Calculated properties

1. thermal ABC-type ALD of Mo<sub>5</sub>Si<sub>3</sub> (A = MoF<sub>5</sub>, B = SiH<sub>4</sub>, C = H<sub>2</sub>) on Si-terminated Mo<sub>5</sub>Si<sub>3</sub>(110), doses: 10 Pa for 2 s then 100 Pa for 10 s then 100 Pa for 10 s, with 5 s purges: a mean-field microkinetic model on RPBE//rev-vdW-DF2 (worse than guessing on published processes) (remark: this model missed its lab check; growth from the precursor alone may be false; some by-products' volatility is assumed; saturation is unsure, as dense layers rebuild the surface; self-limited growth, off the film's composition; the amount may depend on the film's assumed reach) net Mo growth per cycle at 400 °C 0.19 atoms/nm², net Si growth per cycle at 400 °C 0.39 atoms/nm²
2. thermal ALD process for MoSi2 with a Mo(CO)6 dose, then a Si2H6 dose, on Mo/Si-terminated tetragonal MoSi2(110), doses: 10 Pa for 2 s then 100 Pa for 10 s, with 5 s purges: a mean-field microkinetic model on optB88-vdW//rev-vdW-DF2 (worse than guessing on published processes) (remark: this model missed its lab check; growth from the precursor alone may be false; the model has no sink for the precursor's carbon, so any that stays limits growth; unlimited, CVD-like growth from an endless supply of gas, with solid C favoured; the precursor alone deposits more if its residues can form a compound; not yet steady) net Mo growth per cycle at 300 °C 5.4 atoms/nm², net Si growth per cycle at 300 °C 11 atoms/nm²